## wurtzite aluminum nitride, Zr_{Al}–Ti_{Al} complex, charge +1, spin 1/2, about Cs symmetry, nucleus: Al with 4 N at 1.88 to 1.93 Å, 3.0 Å from the atom with the most spin
PBEsol on HSE06 geometries results
quadrupole coupling eQVzz/h of ²⁷Al: 4.45 MHz
net spin on the atom (in its Voronoi cell): 0.010 electrons